DFT results

scheelite-type INaO4 (I41/a, tetragonal), +3% biaxial strain parallel to (001) | PBE | total (electronic + ionic) dielectric constant 11 [observed: unstrained INaO4 (scheelite structure, I41/a): static permittivity 6.3 (polycrystal, 298 K)]
scheelite GeO4Th, +1.5% biaxial strain parallel to (001) | r2SCAN+D3(BJ) | total (electronic + ionic) dielectric constant 19
Al3As2Sb (I-4m2, tetragonal), +1% biaxial strain parallel to (001) | PBE (remark: doubtful) | total (electronic + ionic) dielectric constant 13
ZnGeN2 (R-3m) | PBEsol (remark: doubtful) | total (electronic + ionic) dielectric constant 57
Y2InN3 (P-3m1) | PBEsol | total (electronic + ionic) dielectric constant 43
ClI2K3 (P-3m1, trigonal), (11-20) biaxial strain, ε∥ = +2.4%, ε⊥ = 0 | PBEsol | total (electronic + ionic) dielectric constant 6
ordered AlP0.875As0.125 (Cm, monoclinic) | PBE | total (electronic + ionic) dielectric constant 11
wurtzite GaN (P63mc), +2% biaxial strain in the (0001) plane | PBE | total (electronic + ionic) dielectric constant 12 [observed: unstrained GaN (2H, P63mc): static permittivity 8.9]
willemite-II Si3N4 (I-43d), at 3 GPa | PBEsol | total (electronic + ionic) dielectric constant 9 [observed: Si3N4 (phase not stated) at ambient pressure: static permittivity 7 (microwave)]
BeLiN (P21/c, monoclinic) | PBEsol | total (electronic + ionic) dielectric constant 9
N2OSi2 (Cmc21, orthorhombic), uniaxial [100] strain of +2.4% | LDA | total (electronic + ionic) dielectric constant 6 [observed: unstrained N2OSi2 (Cmc21): static permittivity 4.8 (ceramic, at 10 GHz)]
cubic AlCs3F6, +2% strain along [111], no Poisson relaxation | PBEsol | total (electronic + ionic) dielectric constant 14